First-principles data

formula & space group & system & functional & lowest zone-center optical phonon frequency (negative if imaginary) [cm-1] \\
\hline
PbSiGe2 & Pmm2 & - & MACE-MPA-0 (machine-learned potential) & 56.43 \\
In5N4As & R3m & - & PET-MAD-S 1.6 (machine-learned potential) & 36.96 \\
CuZnO2 & P-4m2 & - & LDA & 105.3 \\
BaTi2SnO6 & P4/mmm & - & PBEsol & -171.0 \\
SrIn2Ag & P4/mmm & - & PET-OMat-S (machine-learned potential) & 65.03 \\
TaNb3N4 & Pmm2 & - & MACE-MPA-0 (machine-learned potential) & 90.21 \\
PtNiSi & F-43m & - & r²SCAN & 185.5 \\
LuPd3 & Pm-3m & - & PBEsol & 117.3 \\
half-Heusler ScNiBi & F-43m & ε_biax = -1.6% in the (001) plane & PBE & 172.1 \\
Ta2NbC3 & Amm2 & - & SevenNet-0 (machine-learned potential) & 56.45 \\
NaNbS2 & P63/mmc & +1.5% biaxial strain in the (10-10) plane & PET-OMAD-S (machine-learned potential) & 47.87 \\
NiAl2 & Immm & (001) biaxial strain, ε_∥ = -2.4%, ε_⊥ = 0 & r²SCAN & 231.8 \\